compound & symmetry & system & theory & remark & result \\
\hline
amorphous indium gallium zinc oxide with an atomic ratio of In:Ga:Zn = 1:3:6 & - & O atom (bonded to 3 Zn; 3.41 Å from the defect) at an O vacancy (charge 0; the missing O was bonded to 2 Ga and 2 Zn; nearest metals Ga at 1.4 Å, Ga at 1.6 Å, Zn at 2.1 Å, Zn at 2.5 Å and Zn at 3.3 Å) & LAK on r²SCAN geometries & such values missed their lab check; a learned potential made the glass & C_Q(¹⁷O) 4.00 MHz \\
P/MoSi$_{2}$(110) (atomic adlayer, tetragonal substrate, Mo/Si termination) & - & A = 1.25 nm² & rev-vdW-DF2 & - & electron work function at a surface coverage of 8.0 nm⁻² 5.36 eV; average net Bader charge on each adsorbate at 8.0 nm^-2 -0.63 e; electron work function at a surface coverage of 11.2 nm⁻² 5.06 eV; average net Bader charge on each adsorbate at 11.2 nm^-2 -0.43 e; electron work function at a surface coverage of 13.6 nm⁻² 4.61 eV; average net Bader charge on each adsorbate at 13.6 nm^-2 -0.31 e \\
gaseous Se(OH)(OEt) & - & name: ethoxo(hydroxo)selenium & ωB97X-D3(BJ) & - & length of the shortest bond between central Se and ligand O 1.769 Å; maximum centre-to-ligand Se–O distance 1.785 Å; θ_O-Se-O 100 degrees \\
bare C54-TiSi2(001) & - & reaction BuPO3H2 → C4H10O3P* + H* (by C-H scission; BuPO3H2 = butylphosphonic acid), 1.57 nm² cell, gas at 10 Pa & transition-state theory on r²SCAN+rVV10 & this method missed its lab check on sticking probabilities; other bonds change too; the slab has a lower form; with estimated vibrations & base-10 logarithm of the Arrhenius A factor for reaction from the adsorbed precursor state in s⁻¹ at 250 °C 13.7; log10 of the first-order rate constant for reaction of the adsorbed species, in s⁻¹, at 250 °C 2.4 \\
reaction SiN(CH3)2* → N(CH3)2* + Si* on Si-terminated HfSi(210) (axes b < c < a) & - & - & optB88-vdW//rev-vdW-DF2 & not checked against measurements & reaction energy relative to isolated adsorbed species, without coadsorbate interactions 0.34 eV \\
amorphous indium gallium zinc oxide with an atomic ratio of In:Ga:Zn = 4:1:1 & - & In atom (bonded to 5 O at 2.08 to 2.25 Å), non-defective cell, melt-quench realization 1 & r²SCAN & such values missed their lab check, which had only other elements; a learned potential made the glass; the sign means little, as η is near 1 & ¹¹⁵In quadrupolar coupling constant C_Q -87 MHz; quadrupole asymmetry parameter η 0.99 \\
gaseous WOCl3 & - & name: trichlorooxotungsten & ωB97X-D3(BJ) & - & W partial atomic charge (Hirshfeld) 0.63 e; O partial atomic charge (Hirshfeld) -0.28 e; minimum Hirshfeld atomic charge q(Cl) -0.13 e; highest Hirshfeld charge on any Cl atom -0.10 e; Hirshfeld N$_{α}$ − N$_{β}$ for the W atom 0.75; Hirshfeld N$_{α}$ − N$_{β}$ for the O atom -0.01 \\
amorphous SiO2 with one OH group to six Si (modelled as Si36O75H6) & - & one H2O molecule, at one cell's lowest site, centred 2.35 Å from the nearest atom of the undisturbed glass, closest contact O to H 1.59 Å & r²SCAN on r²SCAN+rVV10 geometries & not checked against measurements; the glass is a bond-switching model & E(host + dissolved gas) − E(host) − E(free gas) -0.61 eV \\
single Mo adatom on Cu(111) with 0.25 ML Pt substituted into the top layer & - & - & r²SCAN+rVV10 & not checked against measurements; the added element's arrangement is assumed & hopping barrier along the easiest diffusion direction 0.173 eV \\
the reaction SiClN(C(CH3)(NCH(CH3)2))(CH(CH3)2)* → SiN(C(CH3)(NCH(CH3)2))(CH(CH3)2)* + Cl* on Ni/Si-terminated NiSi(111) & - & - & harmonic transition-state theory on optB88-vdW//rev-vdW-DF2 & the same calculation in rev-vdW-DF2 missed its lab check on barriers; the surface itself rearranges & decadic logarithm of the forward rate coefficient in s⁻¹ at 200 °C 9.6; decadic logarithm of the forward rate coefficient in s⁻¹ at 300 °C 10.2; decadic logarithm of the forward rate coefficient in s⁻¹ at 400 °C 10.6 \\
bare RuAl (110) substrate & - & Al atom (bonded to O and 2 C, and to 2 Ru of the surface) of intact adsorbed AlMe2(OiPr), 1.00 nm⁻² coverage & PBEsol ΔSCF on r²SCAN+rVV10 geometries & its lab check passed, but had no case like this; its calibration, in a metal, may not carry over; at best metastable, as a reacted form is lower & Al 2p3/2 core-level binding energy (CLBE, Fermi-level reference, aligned to one measured peak) 72.67 eV \\
α-In$_{2}$Se$_{3}$-structured In$_{2}$S$_{3}$ single layer & - & lowest form kept from a search in a 1×2 cell, on the polar form's lattice, space group Pc & r²SCAN+rVV10 & not checked against measurements; only roughly relaxed, and may have returned to the polar or another known form & relative energy with respect to the polar structure -33.00 meV per 5-atom cell; magnitude of the electrostatic potential step across it 0.07 V; distance between the top and bottom atomic planes 6.00 Å \\
amorphous indium gallium zinc oxide with an atomic ratio of In:Ga:Zn = 10:1:1 & - & O atom (bonded to 3 In and 1 Ga; 2.69 Å from the defect) at an O vacancy holding two H (charge 0; as two H on metals; the missing O was bonded to 2 In, 1 Ga and 1 Zn; nearest metals Ga at 2.2 Å, Zn at 2.2 Å, In at 2.2 Å, In at 2.3 Å and In at 3.6 Å) & r²SCAN & such values missed their lab check; a learned potential made the glass & C_Q(¹⁷O) 2.76 MHz; quadrupole asymmetry parameter η 0.29 \\
amorphous HfO$_{2}$ with 6.7 OH/nm² & - & band of the O-H stretch of hydrogen-bonded OH bonded to two Hf (the higher in wavenumber of 2 such; one mode per cell), simulation cell of 1.2 nm² & r²SCAN+rVV10 & one small patch, and a learned potential made the glass & mean length of the bonds involved in the stretch 0.978 Å; Cartesian interatomic force constant along the bond 43.0 eV/Å²; H···O hydrogen bond distance 2.17 Å \\
bare cobalt (0001) substrate & - & gain peak (mostly the umbrella of CH3 bonded to C) in the infrared difference spectrum (after less before, reacting groups only, field normal to the surface, 20 cm-1 line width) of the step EtSH → SEt* + H* (EtSH dissociates at a bond to H), simulation cell of 0.8 nm² & r²SCAN+rVV10 & not checked against measurements; the product may have lower forms & IR intensity increase ΔI per cell, as one line of the same peak height 1.1 km/mol \\
Ge substituting for Sn in free-standing monolayer 1T-SnSe$_{2}$ & - & - & HSE & not checked against measurements & formation energy when neutral (from diamond-structure Ge and α-Sn) 0.90 eV \\
zinc-blende InP & F-43m & interstitial B, charge +1, no free-carrier scattering, 1e20 defects/cm³ & HSE06 (partly with r²SCAN force constants) + T-matrix and Boltzmann transport & the same calculation in r2SCAN missed its lab check on dopants that give free carriers; the defect's scattering is probably a little low & κ$_{lat}$ at 300 K with defect-induced IFC changes alone (defect mass set to zero) 22.2 W/mK \\
gas-phase dissociative ionization e⁻ + HfF4(NCMe) → HfF4⁺ + MeCN + 2 e⁻ & - & NCMe: acetonitrile & B2GP-PLYP-D3(BJ)//ωB97X-D3(BJ) & not checked against measurements & thermodynamic energy threshold E$_{thr}$ at 0 K 15.12 eV \\
gaseous Ru(EtCp)2 & - & name: bis(ethylcyclopentadienyl)ruthenium & ωB97M-V//ωB97X-D3(BJ) & - & vertical ionisation energy (VIE) 7.05 eV \\
an isolated pair of neutral Ar and I atoms & - & lowest electronic state found, spin-unrestricted & scalar-relativistic r²SCAN & - & total spin squared ⟨S²⟩ at an interatomic distance of 2 Å 0.75; total spin squared ⟨S²⟩ at an interatomic distance of 2.2 Å 0.75; total spin squared ⟨S²⟩ at an interatomic distance of 2.4 Å 0.75; total spin squared ⟨S²⟩ at an interatomic distance of 2.6 Å 0.75; total spin squared ⟨S²⟩ at an interatomic distance of 2.8 Å 0.75; total spin squared ⟨S²⟩ at an interatomic distance of 3 Å 0.75 \\
atomic F adsorbed on hydroxylated rutile SnO2(110), with 4.7 terminal OH and 4.7 bridging OH per nm² & - & adsorbate density 0.78 nm^-2 & r²SCAN+rVV10 & at best metastable, as a reacted form is lower in r2SCAN+rVV10 & shortest F-O bond length between adsorbate and surface 2.03 Å; shortest H···F hydrogen-bond distance (surface O-H donor) 1.41 Å \\
dissociation of adsorbed CCN into C2* and N* on Si-terminated NbSi$_{2}$(10$\bar{1}$2) & - & - & harmonic transition-state theory on rev-vdW-DF2 & this method missed its lab check on barriers; the surface itself rearranges & decadic logarithm of the forward rate coefficient in s⁻¹ at 200 °C 1.6; decadic logarithm of the forward rate coefficient in s⁻¹ at 300 °C 3.7; decadic logarithm of the forward rate coefficient in s⁻¹ at 400 °C 5.1; log10 of the backward rate constant in site⁻¹ s⁻¹ at 300 °C and unit coverages 1.8 \\
bare Mo(110) & - & O atom (bonded to 3 Mo of the surface) of the adsorbed product of the step OMe* → O* + CH3* (earlier: OMe is adsorbed alone), coverage 0.89 per nm² & r²SCAN ΔSCF on r²SCAN+rVV10 geometries & the product may have lower forms & O 1s core-level binding energy (CLBE, Fermi-level reference, aligned to one measured peak) 530.27 eV \\
c-boron arsenide & - & Fe$_\text{B}$ & r²SCAN with HSE06 band edges & such peaks were too low in GaN; this method missed its lab check on levels & E$_{em}$ (radiative h⁺ capture, initial charge -1) 0.99 eV \\